Calculated properties

formula; space group; system; functional; remark; result
the reaction Ru(Me-amd)2(CO)2* → Ru(Me-amd)2(CO)* + CO* on Al-terminated RuAl(100) precovered with 1.9 Me-amd per nm²; -; 1.61 nm² cell, Me-amd: N,N'-dimethylacetamidinate; harmonic transition-state theory on RPBE//rev-vdW-DF2; "any barrier to entering the layer is left out; DFT didn't follow the whole path; may be too fast, as any rise to the separated fragments isn't counted"; log10 of the reactive sticking coefficient at 300 °C, neglecting site blocking by the layer -32.6
hydroxylated α-cristobalite SiO2(101) with 4.9 single silanols per nm²; -; "reaction O-VO(OiPr)2* + H2O → O-VO(OH)(OiPr)* + iPrOH (co-reactant's ligand exchange; following O-H* + VO(OiPr)3 → O-VO(OiPr)2* + iPrOH; the grafted V is bonded to one O of the surface), 1.63 nm² cell"; rev-vdW-DF2//r2SCAN+rVV10; "r2SCAN+rVV10 missed its lab check on barriers; the reference surface relaxed to a lower form"; "activation barrier from the adsorbed state 0.70 eV; ETS − E(separated reactants) 0.04 eV; reverse activation energy from the adsorbed products 0.51 eV; overall activation energy, largest rise from any state to a later one, with desorption included 0.99 eV"
single B atom adsorbed on Ru(10-10); -; -; RPBE; "not checked against measurements; the program warned about an electronic state; the slab's magnetism may be an artefact"; energy change on adsorbing an isolated atom on the surface (negative if bound) -6.145 eV
4H-SiC; P63mc; Al on C's site, on the hexagonal site of C, net spin 2 μB at charge +1 and 1 μB at charge 0; HISS; "the same atoms are lower as another defect; the spin is unsure; the carrier changes its orbital on the way; from an extrapolated curve; such barriers missed their lab check, and real ones can be far lower"; "classical activation energy for electron capture at charge +1, from the CC diagram 1.42 eV; classical hole capture barrier at charge 0 from the configuration coordinate diagram 0.90 eV"
C on N's site with added H near the interface of Al2O3 on GaN(0001); -; 4.1 Å into the GaN from interface 1, the Ga face, (0001), of GaN against Al2O3; DFT-HSE06; one site in one model; net spin moment of the cell at charge 0 0.00 Bohr magnetons
H-terminated Si(100)-(2×1), one H per dimer atom; -; "etch step (*Si)Si(OH)3 + H2O(g) + H2O(g) → *SiH + H2O(g) + Si(OH)4(g) (H2O breaking the last Si-Si back bond, with a second H2O as the proton's relay; once the site has reacted with 2 H2O), 1.18 nm² cell"; RPBE//r2SCAN+rVV10; not checked against measurements; "total co-adsorption energy of the two molecules in the initial state, negative for binding -0.45 eV; overall reaction energy, separated reactants to separated products -1.63 eV; reaction energy from the separated reactants to the adsorbed products, before desorption -1.52 eV; desorption energy (E_des) of both product molecules -0.11 eV"
cubic Rh; Fm-3m; randomly placed Ta atoms on Rh sites, 5.8 per 100 lattice sites, atoms at rest, averaged over directions; PBEsol + Kubo-Greenwood; -; "electrical resistivity in the T → 0 limit 15.6 μΩ·cm; ratio of residual resistivity ρ0 to defect content 2.7 μΩ cm per % of sites"
an adatom of Au on free-standing monolayer WSe2 (2H) under 2% biaxial tension; -; -; rev-vdW-DF2; "its spin or shape changed in this method; not checked against measurements"; ΔHf(q = 0) vs fcc Au 2.49 eV
gas-phase formation of Y(NH2NH)Cl2 and HCl from YCl3 and N2H4 by protonolysis; -; -; collision-limit rate theory on r2SCAN-D4//ωB97X-D3(BJ); "the same calculation in ωB97M-V missed its lab check on rates; no saddle was found, and the real rate may be far lower; the pair may be trapped as a complex"; "upper-bound log₁₀[k∞(100 °C)/(cm³ molec⁻¹ s⁻¹)] -16.4; upper-bound log₁₀[k∞(200 °C)/(cm³ molec⁻¹ s⁻¹)] -15.0; upper-bound log₁₀[k∞(300 °C)/(cm³ molec⁻¹ s⁻¹)] -14.0; upper-bound log₁₀[k∞(400 °C)/(cm³ molec⁻¹ s⁻¹)] -13.3"
monoclinic HfO2; P2_1/c; La–Li complex (La_Hf–Li_i), charge +1, spin 1/2, about C1 symmetry, nucleus: O with 1 Li at 2.02 Å, 2 Hf at 2.03 to 2.11 Å, 1 O at 2.13 Å and 1 La at 2.45 Å, 2.13 Å from the atom with the most spin; r2SCAN on HSE06 geometries; in a test radical the isotropic part was over 25% off the all-electron value; "isotropic ¹⁷O HFCC -70.7 MHz; A_dip(¹⁷O) (A∥ = A_iso + 2A_dip) -60.4 MHz"
otherwise clean (110)-oriented InAs surface; -; "reaction H2(g) + CH3* → H* + CH4(g) (exchange with a surface group; the molecule's H atom bonds to the surface group's C atom, and the rest of the molecule stays on the surface) at a surface In atom, a neighbouring As bears H, 1.57 nm² cell"; transition-state theory on r2SCAN+rVV10; not checked against measurements; "log10 of the number of barrier crossings per second per free site from the gas at 1 Torr, 400 °C -5.6; log10 of the number of barrier crossings per second per free site from the gas at 1 Torr, 550 °C -4.0; log10 of the number of barrier crossings per second per free site from the gas at 1 Torr, 700 °C -2.9"
initially adsorbate-free p(2×2) buckled-dimer Si0.5Ge0.5(100), bearing 9.8 adsorbed Cl atoms per nm²; -; reaction HCl(g) → Cl(surface) + 1/2 H2(g), 1.23 nm² cell; RPBE//r2SCAN+rVV10; "r2SCAN+rVV10 missed its lab check on metals; a rebuilt layer, which a real surface needn't reach; one random arrangement of the alloy"; mean ΔE_rxn from zero up to this coverage -0.82 eV
3C-GaP; -; Ga-site Ba (BaGa); G0W0@r2SCAN + r2SCAN relaxation energies; "not converged with the cell's size; not checked against measurements"; "(0/+) level relative to the valence band maximum 0.60 eV; acceptor ionization energy (−/0) 1.17 eV"
zircon-type HfSiO4; -; Al–Si complex (AlSi–SiHf), charge -1, atom: Si with 5 O at 1.70 to 1.91 Å and 1 Si at 2.55 Å, part of the defect; DFT-r2SCAN; -; "ground-state partial charge on silicon from Bader analysis 3.19 e; change in Si Bader charge relative to the perfect crystal 0.00 e"
Ge4SeS3; P-1; interstitial Al, an ordered alloy, with the pure elements as reservoirs; DFT-HSE06; "a lower state may be missing; not checked against measurements"; "defect formation energy E^f for a mid-gap Fermi level 0.52 eV; defect charge state q (EF at midgap) 1 e; defect formation energy of the +3 charge state for EF at the valence band edge -1.26 eV; defect formation energy of the +1 charge state for EF at the valence band edge -0.29 eV"
amorphous In-Ga-O with In:Ga = 2:1; -; O atom (neighbours Ga at 1.93 Å (which has 5 O), In at 2.12 Å (6 O), In at 2.23 Å (6 O), In at 2.26 Å (6 O)), defect-free, quenched sample 3; r2SCAN ΔSCF; "not checked against measurements; a learned potential made the glass"; O 1s core-level binding energy shift relative to the O average in the defect-free film 0.10 eV
H-covered InN(0001); -; "reaction N2H4(g) + H* → N2H3* + H2(g) (exchange with a surface group; the molecule's H atom bonds to the surface group's H atom, and the rest of the molecule stays on the surface) at a surface In atom, H on three top atoms in four, 1.30 nm² cell"; RPBE//r2SCAN+rVV10; "not checked against measurements; other bonds change too"; "activation barrier from the adsorbed state 0.79 eV; ETS − E(separated reactants) -0.18 eV; reverse barrier (from the adsorbed state) 0.63 eV; overall activation energy, largest rise from any state to a later one, with desorption included 0.79 eV"
antipolar orthorhombic (Pbca) Hf0.5Zr0.5O2 with Se on 3.12% of the anion sites; -; stress-free, one quasi-random Hf16Zr16O62Se2 cell; r2SCAN+rVV10; -; unit-cell volume per cation site 34.06 Å^3
amorphous In-Zn-O with In:Zn = 1:5; -; "Zn atom (bonded to 4 O; 3.92 Å from the defect) at an O vacancy (charge +2; the missing O was bonded to 1 In and 3 Zn; nearest metals Zn at 2.2 Å, In at 2.3 Å, Zn at 2.3 Å, Zn at 2.5 Å and Zn at 3.3 Å)"; DFT-r2SCAN; "such values missed their lab check; a learned potential made the glass"; "⁶⁷Zn NQCC (C_Q) -10.5 MHz; electric field gradient asymmetry parameter 0.63"
P on Si's site with added H near the interface of HfO2 on Si(001); -; 8.5 Å into the Si from interface 1, the upper (001) face of Si against HfO2; DFT-HSE06; "one site in one model; the passivant doesn't stay bonded at the defect"; net spin moment of the cell at charge +2 0.00 Bohr magnetons
antiparallel bilayer of boron phosphide in Ab Ba stacking; -; sites lettered from the bottom, anions in capitals; DFT (LDA); not checked against measurements; "VBM relative to the vacuum level above -5.293 eV; conduction band edge Ec relative to the vacuum level on the upper side -4.509 eV"
P-covered Ni2Al3(10-11) surface with Al termination (atomic P adlayer); -; 1.21 nm² cell; rev-vdW-DF2; not checked against measurements; "integral formation energy per adsorbate at 10.8 nm⁻², PH3(g)/H2(g) references -0.80 eV; integral formation energy per adsorbate at 12.4 nm⁻², PH3(g)/H2(g) references -0.68 eV; integral formation energy per adsorbate at 13.2 nm⁻², PH3(g)/H2(g) references -0.63 eV"
zinc-blende GaAs; F-43m; migration of the Mn interstitial, path: the lowest for long-range travel, charge +1; DFT-PBEsol; -; migration barrier Em 0.33 eV
a-In–Ga–Zn–O with cation ratio In:Ga:Zn = 1:3:6; -; "Ga atom (with a share of the trapped electrons; neighbours O at 1.84, 1.85 and 1.86 Å; nearest metal Ga at 2.43 Å; 1.61 Å from the defect) at an O vacancy (charge 0; the missing O was bonded to 2 Ga and 1 Zn; nearest metals Ga at 1.5 Å, Ga at 1.6 Å, Zn at 2.4 Å, Ga at 3.3 Å and Zn at 3.5 Å)"; DFT-r2SCAN; "such values missed their lab check; a learned potential made the glass"; "NQCC C_Q for Ga-71 -15.4 MHz; electric field gradient asymmetry parameter 0.40"
MgZn3Se4; P-43m; Cu on Mg's site, an ordered alloy; DFT-HSE06; -; "nearest-neighbour distance dNN of Cu (neighbour: Se), charge +1 2.38 Å; copper displacement from the lattice site in the +1 charge state 0.12 Å; nearest-neighbour distance dNN of Cu (neighbour: Se), charge 0 2.42 Å; copper displacement from the lattice site in the 0 charge state 0.01 Å; nearest-neighbour distance dNN of Cu (neighbour: Se), charge -1 2.43 Å; copper displacement from the lattice site in the -1 charge state 0.00 Å"
orthorhombic RhSi; Pnma; La diffusion via vacancies, on Si's site, paired with a vacancy of Si, axes b < a < c, rich limits set by the pure elements or spontaneous vacancies, ignoring other compounds; RPBE on r2SCAN geometries; "the same calculation in r2SCAN missed its lab check; may not be converged with the cell's size; diffusion in real samples may be far faster"; "Ea for diffusion, equilibrium cv, Rh-rich 1.33 eV; Ea for diffusion, equilibrium cv, Si-rich 2.91 eV"
amorphous Ga2O3; -; Ga atom (bonded to 4 O at 1.83 to 1.90 Å), defect-free, quenched sample 5; LAK on r2SCAN geometries; "such values missed their lab check; a learned potential made the glass"; NQCC C_Q for Ga-71 8.1 MHz
wurtzite GaN; -; O–H complex (O_N–H_i), net spin 0 μB at charge +2 and 1 μB at charge +1, in a metastable form at charge +2; DFT-HSE06; "one charge is never the lowest (negative U); the pair isn't bound at some charges; such energies were too low in their lab check"; "vertical optical transition energy for electron ionization at q = +1 1.44 eV; Eem for hole capture at q = +1 (vertical, if radiative) 1.78 eV"
Si30B8O72 model of borosilicate glass with four B for every 15 Si; -; reaction B-O + H2 → B-H + H-O of one molecule with one B-O bond, at one 1.37 Å bond picked for a low transition state, with the attacked B bonded to 3 O, and the leaving O to 1 B and 1 Si at an angle of 125° to the bond; r2SCAN+rVV10; "this method missed its lab check on reaction energies; the glass is a bond-switching model; the attacked bond doesn't fully break"; "free energy change of the reaction at 25 °C with every gaseous species at 1 bar 1.43 eV; free energy change of the reaction at 400 °C with every gaseous species at 1 bar 1.89 eV; free energy change of the reaction at 900 °C with every gaseous species at 1 bar 2.51 eV"
the reaction cyclo[CH(CH3)CH2N(CH3)2SiHO]* → SiHOCH(CH2N(CH3)2)(CH3)* on Ni(111); -; -; rev-vdW-DF2; "this method missed its lab check; only an estimate, as no saddle converged"; forward activation barrier from the adsorbed reactant 0.41 eV
amorphous In-Ga oxide (In:Ga = 3:1); -; O atom (of those within 4 Å) whose 1s level changes most at an O vacancy (charge 0); HSE06 on r2SCAN geometries; "such values missed their lab check; a learned potential made the glass; some sites may ionize in a larger cell; some sites aren't minima in HSE06; some sites include a lasting rearrangement of the glass"; "mean abs(C_Q) of ¹⁷O over 28 sites 4.03 MHz; minimum magnitude of the ¹⁷O quadrupolar coupling constant C_Q over 28 sites 1.28 MHz; maximum absolute nuclear quadrupole coupling constant C_Q of oxygen-17 among 28 sites 7.11 MHz; 1σ scatter of absolute ¹⁷O C_Q values over 28 sites 1.75 MHz; mean abs(C_Q) of ¹⁷O bonded to 2 In and 1 Ga (10 sites) 5.29 MHz; mean abs(C_Q) of ¹⁷O bonded to 2 In and 2 Ga (3 sites) 2.47 MHz"
a-In–Ga–Zn–O with cation ratio In:Ga:Zn = 5:1:3; -; Ga atom (bonded to 4 O at 1.82 to 1.88 Å), defect-free, quenched sample 5; LAK on r2SCAN geometries; "such values missed their lab check; a learned potential made the glass"; NQCC C_Q for Ga-71 -9.1 MHz